Simulation summary

According to r2SCAN+rVV10, the ligand transfer O* + SF4 → O-SF3* + F*, which hands F to a top Mo atom (originally bonded to 6 O) on clean α-MoO3(010) (1.29 nm² cell) (remark: the slab may be too thin) has an interatomic F-Mo distance in the activated complex (bond made by the reaction) of 2.10 Å, an interatomic S-O distance in the activated complex (bond made by the reaction) of 2.14 Å, a S-F separation at the saddle point (bond broken in the reaction) of 2.22 Å and a lower-bound estimate of the imaginary harmonic frequency at the transition state of 58 cm-1.